DFT results

the dissociation of adsorbed SiH$_2$I$_2$ into adsorbed SiHI$_2$ and H on Cu(111) was studied in harmonic transition-state theory on RPBE//rev-vdW-DF2 (remark: an adsorbate has partly split; the barrier may be far too high, as the path may not begin at the reactant's lowest pose; it probably has a faster way to split; only an estimate, as no saddle converged; a reactant or product has no intact minimum), where its log10 of the forward rate constant in s⁻¹ (200 °C) equals 6.5, its log10 of the forward rate constant in s⁻¹ (300 °C) equals 7.7 and its log10 of the forward rate constant in s⁻¹ (400 °C) equals 8.5.

Within harmonic transition-state theory on RPBE//rev-vdW-DF2, the splitting of adsorbed Al(CH$_3$CH(CH$_2$)CH$_3$)F$_2$ into surface-bound Al(CH$_3$CH(CH$_2$)CH$_3$)F and one fluorine adatom on the Al/Rh-terminated (110) face of RhAl is found to have a log10 of the forward rate constant in s⁻¹ (200 °C) of 7.1, a log10 of the forward rate constant in s⁻¹ (300 °C) of 8.2, a log10 of the forward rate constant in s⁻¹ (400 °C) of 9.0, a log10 of the backward rate constant in s⁻¹ (300 °C, per site at unit coverages) of 11.6 and a log10 of the reaction probability per collision from the gas (300 °C) of -1.9.

Within harmonic transition-state theory on r²SCAN+rVV10//rev-vdW-DF2, the reaction CH2NH* → CH2* + NH* on Mo/Si-terminated tetragonal MoSi2(110) (remark: the same calculation in rev-vdW-DF2 missed its lab check on barriers) is found to have a log10 of the forward rate constant in s⁻¹ (200 °C) of -2.4, a log10 of the forward rate constant in s⁻¹ (300 °C) of 0.4, a log10 of the forward rate constant in s⁻¹ (400 °C) of 2.5, a log10 of the backward rate constant in s⁻¹ (300 °C, per site at unit coverages) of -6.7 and a log10 of the reaction probability per collision from the gas (300 °C) of 0.0.

the reaction SiH3OCH(CH2N(CH3)2)(CH3)* → dmap* + SiH3* on Ni(111) (dmap: 1-dimethylamino-2-propoxide) was studied in harmonic transition-state theory on rev-vdW-DF2 (remark: this method missed its lab check on barriers; the path may rise further; it probably has a faster way to split; only an estimate, as no saddle converged; further bonds break past the saddle), where its log10 of the forward rate constant in s⁻¹ (200 °C) equals 9.6, its log10 of the forward rate constant in s⁻¹ (300 °C) equals 10.1, its log10 of the forward rate constant in s⁻¹ (400 °C) equals 10.4, its log10 of the backward rate constant in s⁻¹ (300 °C, per site at unit coverages) equals -1.6 and its log10 of the reaction probability per collision from the gas (300 °C) equals -0.2.

Within harmonic transition-state theory on rev-vdW-DF2, the reaction MoO2(acac)* → MoO(acac)* + O* on Mo(111) (acac: acetylacetonate) (remark: this method missed its lab check on barriers) is found to have a log10 of the forward rate constant in s⁻¹ (200 °C) of 5.4, a log10 of the forward rate constant in s⁻¹ (300 °C) of 6.7, a log10 of the forward rate constant in s⁻¹ (400 °C) of 7.6 and a log10 of the backward rate constant in s⁻¹ (300 °C, per site at unit coverages) of 5.6.

Within harmonic transition-state theory on optB88-vdW//rev-vdW-DF2, the bond-breaking step that turns adsorbed CH$_3$CH$_2$CH$_2$CH into adsorbed CH$_3$CH$_2$CH$_2$C plus hydrogen adatom on Ni/Si-terminated NiSi(111) (remark: the same calculation in rev-vdW-DF2 missed its lab check on barriers) is found to have a log10 of the forward rate constant in s⁻¹ (200 °C) of 2.5, a log10 of the forward rate constant in s⁻¹ (300 °C) of 4.4, a log10 of the forward rate constant in s⁻¹ (400 °C) of 5.7 and a log10 of the backward rate constant in s⁻¹ (300 °C, per site at unit coverages) of 3.5.

Within harmonic transition-state theory on RPBE//rev-vdW-DF2, the loss of one Si atom from adsorbed SiCH₃ to the Ir(111) surface, leaving CH₃* and Si* is found to have a log10 of the forward rate constant in s⁻¹ (200 °C) of -5.3, a log10 of the forward rate constant in s⁻¹ (300 °C) of -2.2, a log10 of the forward rate constant in s⁻¹ (400 °C) of 0.0 and a log10 of the backward rate constant in s⁻¹ (300 °C, per site at unit coverages) of 6.3.

the reaction COOH* → CO2* + H* on Al-terminated Al3Ti(110) was studied in harmonic transition-state theory on rev-vdW-DF2 (remark: this method missed its lab check on barriers; further bonds break past the saddle), where its log10 of the forward rate constant in s⁻¹ (200 °C) equals 8.4, its log10 of the forward rate constant in s⁻¹ (300 °C) equals 9.1, its log10 of the forward rate constant in s⁻¹ (400 °C) equals 9.7 and its log10 of the backward rate constant in s⁻¹ (300 °C, per site at unit coverages) equals 4.6.

Al(CH$_3$)$_3$Cl(a) + Rh(PF$_3$)$_2$(a) → Rh(CH$_3$)(PF$_3$)$_2$(a) + Al(CH$_3$)$_2$Cl(a) on a Rh(211) surface was studied in harmonic transition-state theory on RPBE//rev-vdW-DF2 (remark: a pose with a barely broken bond is lower; only an estimate, as no saddle converged), where its log10 of the forward rate constant in s⁻¹ (200 °C, per site at unit coverages) equals -5.0, its log10 of the forward rate constant in s⁻¹ (300 °C, per site at unit coverages) equals -2.2 and its log10 of the forward rate constant in s⁻¹ (400 °C, per site at unit coverages) equals -0.1.

Within harmonic transition-state theory on rev-vdW-DF2, the elementary step AlH(CH$_3$)$_2$Cl* + NiCl* → AlH(CH$_3$)Cl* + Ni(CH$_3$)Cl* on Al/Ni-terminated NiAl(110) (remark: this method missed its lab check on barriers; the path may rise further; only an estimate, as no saddle converged) is found to have a log10 of the forward rate constant in s⁻¹ (200 °C, per site at unit coverages) of 7.9, a log10 of the forward rate constant in s⁻¹ (300 °C, per site at unit coverages) of 8.7, a log10 of the forward rate constant in s⁻¹ (400 °C, per site at unit coverages) of 9.2 and a log10 of the backward rate constant in s⁻¹ (300 °C, per site at unit coverages) of 0.9.

Within harmonic transition-state theory on r²SCAN+rVV10//rev-vdW-DF2, the reaction CH3C(C)CC(CH)CH2* → CH2C(C)CC(CH)CH2* + H* on Ru(10-15) (remark: the same calculation in rev-vdW-DF2 missed its lab check on barriers) is found to have a log10 of the forward rate constant in s⁻¹ (200 °C) of 9.3, a log10 of the forward rate constant in s⁻¹ (300 °C) of 9.9, a log10 of the forward rate constant in s⁻¹ (400 °C) of 10.3 and a log10 of the backward rate constant in s⁻¹ (300 °C, per site at unit coverages) of 5.5.

Within harmonic transition-state theory on RPBE//rev-vdW-DF2, the reaction Al(CH3CH(CH2)CH3)3* → Al(CH3CH(CH2)CH3)2* + CH3CH(CH2)CH3* on Al-terminated θ-CuAl2(001) precovered with 1.6 CH3CH(CH2)CH3 per nm² (slab area 1.83 × 10⁻¹⁴ cm² per cell) (remark: the layer rearranges into a lower form than its reference; an adsorbed state may be short-lived; it may split as it lands; counts from the reactant's rearranged layer; the top may be too high, as its layer is in a higher form than the reactant's; no saddle, as the path falls straight to the products; may be too fast, as any rise to the separated fragments isn't counted; the reactant is unbound in this method, so this means little) is found to have a log10 of the forward rate constant in s⁻¹ (200 °C) of 7.6, a log10 of the forward rate constant in s⁻¹ (300 °C) of 8.4 and a log10 of the forward rate constant in s⁻¹ (400 °C) of 8.9.

H loss from adsorbed Mo(NH$_3$)F$_6$ to give Mo(NH$_2$)F$_6$* and H* on β-Mo$_2$N(001) with Mo/N termination was studied in harmonic transition-state theory on r²SCAN+rVV10//rev-vdW-DF2 (remark: the same calculation in rev-vdW-DF2 missed its lab check on barriers; may include the slab's own magnetism; the barrier may be too low, as DFT didn't follow the whole path), where its log10 of the forward rate constant in s⁻¹ (200 °C) equals -9.2, its log10 of the forward rate constant in s⁻¹ (300 °C) equals -5.7, its log10 of the forward rate constant in s⁻¹ (400 °C) equals -3.2 and its log10 of the backward rate constant in s⁻¹ (300 °C, per site at unit coverages) equals -2.3.

the reaction CH3NCH2* → CH3NCH* + H* on Si-terminated NbSi2(10-12) was studied in harmonic transition-state theory on rev-vdW-DF2 (remark: this method missed its lab check on barriers), where its log10 of the forward rate constant in s⁻¹ (200 °C) equals 8.0, its log10 of the forward rate constant in s⁻¹ (300 °C) equals 8.9, its log10 of the forward rate constant in s⁻¹ (400 °C) equals 9.6, its log10 of the backward rate constant in s⁻¹ (300 °C, per site at unit coverages) equals 7.0 and its log10 of the reaction probability per collision from the gas (300 °C) equals 0.0.

Within harmonic transition-state theory on r²SCAN+rVV10//rev-vdW-DF2, CH$_3$N(a) → CH$_3$(a) + N(a) on the Si-terminated (111) face of CoSi$_2$ (remark: the same calculation in rev-vdW-DF2 missed its lab check on barriers; the surface itself rearranges) is found to have a log10 of the forward rate constant in s⁻¹ (200 °C) of -11.4, a log10 of the forward rate constant in s⁻¹ (300 °C) of -7.1 and a log10 of the forward rate constant in s⁻¹ (400 °C) of -4.2.

Within harmonic transition-state theory on rev-vdW-DF2, the reaction Ti(N(CH3)2)2Cl* → Ti(N(CH3)2)Cl* + N(CH3)2* on Si-terminated C49-TiSi2(021) (axes a < c < b) (remark: this method missed its lab check on barriers) is found to have a log10 of the forward rate constant in s⁻¹ (200 °C) of 12.1, a log10 of the forward rate constant in s⁻¹ (300 °C) of 12.2, a log10 of the forward rate constant in s⁻¹ (400 °C) of 12.4 and a log10 of the backward rate constant in s⁻¹ (300 °C, per site at unit coverages) of 7.3.

the Langmuir–Hinshelwood step Al(CH₃CH(CH₂)CH₃)2* + RuCl₂(CO)₃* → Al(CH₃CH(CH₂)CH₃)2Cl* + RuCl(CO)₃* on the Al-terminated RuAl(100) slab was studied in harmonic transition-state theory on optB88-vdW//rev-vdW-DF2 (remark: the same calculation in rev-vdW-DF2 missed its lab check on barriers), where its log10 of the forward rate constant in s⁻¹ (200 °C, per site at unit coverages) equals 6.9, its log10 of the forward rate constant in s⁻¹ (300 °C, per site at unit coverages) equals 7.9, its log10 of the forward rate constant in s⁻¹ (400 °C, per site at unit coverages) equals 8.7 and its log10 of the backward rate constant in s⁻¹ (300 °C, per site at unit coverages) equals -0.7.

the HfSi(210) surface reaction CH$_3$N* → CH$_2$N* + H* (Si-terminated slab, cell edges b < c < a) was studied in harmonic transition-state theory on optB88-vdW//rev-vdW-DF2 (remark: the same calculation in rev-vdW-DF2 missed its lab check on barriers), where its log10 of the forward rate constant in s⁻¹ (200 °C) equals 3.5, its log10 of the forward rate constant in s⁻¹ (300 °C) equals 5.0, its log10 of the forward rate constant in s⁻¹ (400 °C) equals 6.2 and its log10 of the backward rate constant in s⁻¹ (300 °C, per site at unit coverages) equals 9.6.

Within harmonic transition-state theory on rev-vdW-DF2, the reaction SiH2N(CH3)2* → N(CH3)2* + SiH2* on Si-terminated TaSi2(10-12) (remark: this method missed its lab check on barriers; the barrier may be too low, as DFT didn't follow the whole path) is found to have a log10 of the forward rate constant in s⁻¹ (200 °C) of 7.9, a log10 of the forward rate constant in s⁻¹ (300 °C) of 8.8, a log10 of the forward rate constant in s⁻¹ (400 °C) of 9.4 and a log10 of the backward rate constant in s⁻¹ (300 °C, per site at unit coverages) of 7.6.

the SiCl$_4$* → SiCl$_3$* + Cl* step on the Si-terminated PtSi(011) slab (axes b < a < c) was studied in harmonic transition-state theory on rev-vdW-DF2 (remark: this method missed its lab check on barriers), where its log10 of the forward rate constant in s⁻¹ (200 °C) equals 6.9, its log10 of the forward rate constant in s⁻¹ (300 °C) equals 7.8, its log10 of the forward rate constant in s⁻¹ (400 °C) equals 8.5, its log10 of the backward rate constant in s⁻¹ (300 °C, per site at unit coverages) equals -5.1 and its log10 of the reaction probability per collision from the gas (300 °C) equals -4.9.

the reaction star-C4* → CCC* + C* on Si-terminated MnP-type RhSi(011) (axes b < a < c) (star-C4: three bare carbon atoms around a fourth) was studied in harmonic transition-state theory on rev-vdW-DF2 (remark: this method missed its lab check on barriers), where its log10 of the forward rate constant in s⁻¹ (200 °C) equals 3.1, its log10 of the forward rate constant in s⁻¹ (300 °C) equals 4.9, its log10 of the forward rate constant in s⁻¹ (400 °C) equals 6.2 and its log10 of the backward rate constant in s⁻¹ (300 °C, per site at unit coverages) equals 1.7.

the reaction AlCpI* → AlI* + (Cp)* on Al/Co-terminated CoAl(110) was studied in harmonic transition-state theory on RPBE//rev-vdW-DF2 (remark: may include the slab's own magnetism; the program warned about an electronic state), where its log10 of the forward rate constant in s⁻¹ (200 °C) equals 9.2, its log10 of the forward rate constant in s⁻¹ (300 °C) equals 10.0, its log10 of the forward rate constant in s⁻¹ (400 °C) equals 10.5 and its log10 of the backward rate constant in s⁻¹ (300 °C, per site at unit coverages) equals 10.2.

the reaction cyclo[CH(SiH2)CHCHCHCH]* → (Cp)* + SiH2* on Sc/Si-terminated ScSi(010) (axes c < a < b) was studied in harmonic transition-state theory on rev-vdW-DF2 (remark: this method missed its lab check on barriers; the program warned about an electronic state), where its log10 of the forward rate constant in s⁻¹ (200 °C) equals 10.2, its log10 of the forward rate constant in s⁻¹ (300 °C) equals 10.7, its log10 of the forward rate constant in s⁻¹ (400 °C) equals 11.0 and its log10 of the backward rate constant in s⁻¹ (300 °C, per site at unit coverages) equals 2.5.

the surface reaction Ta(C$_2$H$_5$)(CH$_3$)$_3$Cl* + H* → Ta(CH$_3$)$_3$Cl* + C$_2$H$_6$* on the Al-terminated Al$_3$Ta(110) surface was studied in harmonic transition-state theory on RPBE//rev-vdW-DF2 (remark: a lower minimum lies just before the saddle; only an estimate, as no saddle converged), where its log10 of the forward rate constant in s⁻¹ (200 °C, per site at unit coverages) equals 9.1, its log10 of the forward rate constant in s⁻¹ (300 °C, per site at unit coverages) equals 9.9 and its log10 of the forward rate constant in s⁻¹ (400 °C, per site at unit coverages) equals 10.5.

Within harmonic transition-state theory on rev-vdW-DF2, the reaction Ti(NH3)(Cp)* → Ti(Cp)* + NH3* on N/Ti-terminated TiN(100) (remark: this method missed its lab check on barriers; the saddle has no imaginary mode on a rigid slab) is found to have a log10 of the forward rate constant in s⁻¹ (200 °C) of 7.3, a log10 of the forward rate constant in s⁻¹ (300 °C) of 8.3, a log10 of the forward rate constant in s⁻¹ (400 °C) of 9.0 and a log10 of the backward rate constant in s⁻¹ (300 °C, per site at unit coverages) of 9.7.

Within harmonic transition-state theory on RPBE//rev-vdW-DF2, CH$_3$N(CH$_2$)CHCHN(CH$_2$)CH$_3$* ⟶ CH$_3$N(CH$_2$)CHCHN(CH$_2$)CH$_2$* + H* at the Ni-terminated (100) facet of δ-phase Ni$_2$Si (lattice constants b < a < c) is found to have a log10 of the forward rate constant in s⁻¹ (200 °C) of 1.4, a log10 of the forward rate constant in s⁻¹ (300 °C) of 3.4, a log10 of the forward rate constant in s⁻¹ (400 °C) of 4.8 and a log10 of the backward rate constant in s⁻¹ (300 °C, per site at unit coverages) of 8.8.

scission of surface-bound CH$_2$C into surface-bound CH$_2$ and a carbon adatom on Co(0001) was studied in harmonic transition-state theory on rev-vdW-DF2 (remark: this method missed its lab check on barriers), where its log10 of the forward rate constant in s⁻¹ (200 °C) equals -1.7, its log10 of the forward rate constant in s⁻¹ (300 °C) equals 0.9, its log10 of the forward rate constant in s⁻¹ (400 °C) equals 2.7 and its log10 of the backward rate constant in s⁻¹ (300 °C, per site at unit coverages) equals 5.9.